Calculated properties

Q: What does r²SCAN+rVV10 with HSE06 band edges give for the P-4m2 AlInAs2 (100) [zincblende (110)]/P4/nmm NaMgAs (001) interface?
A: The valence band step from NaMgAs to AlInAs2 is -0.73 eV and the conduction band step from NaMgAs to AlInAs2 is -1.09 eV.

Q: What does r²SCAN+rVV10 with HSE06 band edges give for the Pbam Ca2SnO4 (101)/P212121 Ag2GeO3 (001) interface?
A: The valence band step from Ag2GeO3 to Ca2SnO4 is -0.99 eV and the conduction band step from Ag2GeO3 to Ca2SnO4 is 2.25 eV.

Task: estimate the r²SCAN+rVV10 with HSE06 band edges result for the F-43m CdS (110)/P21/c Pb2O3 (10-1) interface.
Answer: valence band step from Pb2O3 to CdS -0.14 eV and conduction band step from Pb2O3 to CdS -0.02 eV

Task: estimate the r²SCAN+rVV10 with HSE06 band edges result for I-42m NiSi3P4(100) on Ia-3 Sc2O3(100).
Answer: valence band step from Sc2O3 to NiSi3P4 3.69 eV and conduction band step from Sc2O3 to NiSi3P4 -1.08 eV

Q: What does r²SCAN+rVV10 with HSE06 band edges give for the Cmc21 ZrGeTe4 (010)/P-421m AgYTe2 (100) interface?
A: The valence band step from AgYTe2 to ZrGeTe4 is 1.09 eV and the conduction band step from AgYTe2 to ZrGeTe4 is 0.29 eV.

Task: estimate the r²SCAN+rVV10 with HSE06 band edges result for the Pnnm OsAs2 (101)/I-42m Cu2CdSnTe4 (001) interface.
Answer: valence band step from Cu2CdSnTe4 to OsAs2 -0.35 eV and conduction band step from Cu2CdSnTe4 to OsAs2 0.39 eV

Task: estimate the r²SCAN+rVV10 with HSE06 band edges result for the I41/amd ZrSiO4 (110)/P63/mmc BaAgSb (10-10) interface.
Answer: valence band step from BaAgSb to ZrSiO4 -5.52 eV and conduction band step from BaAgSb to ZrSiO4 0.62 eV

Q: What does r²SCAN+rVV10 with HSE06 band edges give for the P-31m InSiTe3 (0001)/I4/mmm Ba2PbO4 (112) interface?
A: The valence band step from Ba2PbO4 to InSiTe3 is 1.36 eV and the conduction band step from Ba2PbO4 to InSiTe3 is -0.17 eV.